formula & symmetry & method & visible light transmission (VLT) through a 10 nm film [%] & hyperbolic bandwidth [eV] & average interband ε₂ between 800 and 2500 nm \\
\hline
CaSc₃Se₄ & Cmmm & r2SCAN meta-GGA & 87 & 0.00 & 6.5 \\
YPdZnGe₂ & I-4m2 & r2SCAN meta-GGA & 29 & 0.05 & 27 \\